{"compound": "PdPt5Sn2", "space_group": "No. 139", "method": "r²SCAN", "mean atomic volume [Å³/atom]": 16.2}
{"compound": "CuGaTe2", "space_group": "No. 8", "method": "HSE06", "mean atomic volume [Å³/atom]": 27.8}